Computed values

PET-OMat-S (machine-learned potential) gives ZrWGe2 [P-6m2] a softest optical mode frequency at q = 0 (negative if unstable) of 122.1 cm-1.

DFT (PBEsol) gives the potassium silver vanadium sulfide K2AgVS4 [Fddd, No. 70] a calculated direct gap E_g,dir of 1.355 eV.